First-principles data

Crystal; Space group; System; Functional; Remark; Result
(110)-oriented TiNb2CN2 surface; I4/mmm; film thickness 8.7 Å; r2SCAN; -; computed E_gap 0.0 eV
TaRhP; Pnma; -; PET-MAD-S 1.6 (machine-learned potential); -; enthalpy of formation -0.9 eV/atom
SrCo2Ga3; Cmcm; neutral missing strontium atom, relative to the pure elements, supercell of 24 atoms; r2SCAN; -; E_form 2.0 eV
Mg3Ag12Al; P4/mmm; neutral missing silver atom (site 4 of 5), 32-atom host supercell; PBEsol; -; N(E) within ~0.4 eV of EF 0.294 states/eV per atom
Ti4BiSb3; R3; -; r2SCAN; -; "ρ 7.908 g/cm³; mean nearest-neighbor separation 2.809 Å; lattice parameter along the a axis 7.646 Å; length of lattice vector c 9.527 Å; avg. distance from Bi to its 13 NNs 3.133 Å; avg. distance from Sb to its 13 NNs 3.122 Å"
ordered HgSe0.75S0.25; Cm; -; r2SCAN; -; "speed of sound (shear waves, polycrystal) 1.312 km s⁻¹; θD from elastic constants 144.1 K"
(11-20)-oriented LaYCu2Si2 surface; P-3m1; film thickness 6.2 Å; r²SCAN+D3(BJ)-ATM; doubtful: the cells may differ in a second way, such as a distortion that only some of them made, so their differences needn't come from the stated change; E_surf 1.8 J m⁻²
BaPdSb2; P21/m; neutral missing palladium atom, 32-atom host supercell; optB88-vdW; -; N(E) within ~0.4 eV of EF 0.443 states/eV per atom
CaMnFeSi2; I-4m2; -; PBEsol; -; "N(E) within ~0.4 eV of EF 0.636 states/eV per atom; spin polarisation near the Fermi level -29.07 %; Hill shear modulus 62.47 GPa; isotropic Young's modulus in the Voigt–Reuss–Hill (VRH) scheme 158.9 GPa; elastic stiffness constant C11 167.9 GPa; elastic stiffness constant C12 91.01 GPa"
TiIn7As5Sb3; Cm; middle pair; r2SCAN; -; computed gap between the highest occupied and lowest unoccupied levels 0.000 eV
VMo; Pmmn; -; vdW-DF3-opt1; -; computed E_gap 0.0 eV
Ti5Al2C2N; R-3m; neutral oxygen in an interstitial position, relative to the pure elements, supercell of 40 atoms; r²SCAN+D3(BJ)-ATM; -; E_form -4.0 eV
Ge2PtS2Te2; -; freestanding sheet; r2SCAN; -; EA 5.0 eV
moissanite-6H (SiC); -; molybdenum substitutional on silicon (site 3 of 3), 1/24 substitution; PBEsol+DMFT; -; "largest lasting magnetic moment of any d shell in the paramagnetic regime 1.621 μB; largest instantaneous d-shell magnetic moment 2.201 μB"
Ga6Te5Se; Cm; sheet, 2 layers; PBEsol+D3(BJ); doubtful; ionisation energy 4.7 eV
(100)-oriented CaNiSb2 surface; P4/nmm; film thickness 8.6 Å; HSE06; doubtful; E_vac − EF 4.0 eV
Sb2SeTe2; P-1; freestanding sheet, layer count 2; MS1; -; ionisation energy 4.9 eV
Ta3W2N5; Amm2; neutral tantalum antisite on the tungsten site (site 1 of 2), 50-atom host supercell; r²SCAN+SOC; -; N(E) within ~0.4 eV of EF 0.309 states/eV per atom
K2SrSnBr6; R3; neutral missing bromine atom (site 1 of 2), relative to the pure elements, supercell of 30 atoms; r²SCAN+D3(BJ); doubtful: it includes the strain energy of another functional's geometry; E_form 3.6 eV
ordered PbS0.75Se0.125Te0.125; P2/m; lithium substitutional on lead (site 3 of 4), 1/16 substitution; r2SCAN; -; "computed max. energy gap near EF 0.484 eV; computed gap between the highest occupied and lowest unoccupied levels 0.000 eV"
(100)-oriented SrIr2In2 surface; I4/mmm; film thickness 6.7 Å; r²SCAN+SOC; doubtful: it includes the strain energy of another functional's geometry; E_surf 1.1 J m⁻²
Ga4BNP4; Cm; -; r²SCAN+D3(BJ)-ATM; -; orientationally averaged effective hole mass (harmonic average) 0.256 mₑ
Sn6GeSi5; P3m1; neutral Sn vacancy (site 5 of 6), 36-atom cell, from the pure elements; MACE-MPA-0 (machine-learned potential); -; E_form 2.5 eV
(110)-oriented KTlSe3 surface; Cmc21; film thickness 12.0 Å; PBEsol; -; ionisation energy 4.7 eV
(010)-oriented ordered In0.4Al0.6As surface; Cm; film thickness 8.3 Å; HSE06; -; "mean nearest-neighbor separation 2.477 Å; z_max − z_min of the slab's atomic positions 6.907 Å; closest atom–atom distance 2.420 Å"
(010)-oriented double perovskite LiLa2ReO6 surface; -; film thickness 8.5 Å; r²SCAN+rVV10; -; magnetic moment per atom 0.2 μB per atom
(100)-oriented LaZnNiGe2 surface; I-4m2; film thickness 6.2 Å; HSE06; -; E_vac − EF 4.0 eV
TiTaCo2Al4; P4mm; zirconium substitutional on tantalum, 1/4 substitution; r²SCAN+rVV10; -; N(E) within ~0.4 eV of EF 0.637 states/eV per atom
Ba2PoMnO6; Fm-3m; (110) surface, 5.8 Å film; HSE12; not the ground state; ionisation energy 6.3 eV
(010)-oriented Co2Pt2NiAl surface; C2/m; film thickness 7.4 Å; MACE-MPA-0 (machine-learned potential); -; E_surf 1.9 J m⁻²
(110)-oriented Ca5PdAg4 surface; P4/mmm; film thickness 7.6 Å; r2SCAN; -; N(E) within ~0.2 eV of EF 0.557 states/eV per atom
CaAgF3; R3c; neutral copper in an interstitial position, relative to the pure elements, supercell of 30 atoms; r2SCAN; -; E_form 2.5 eV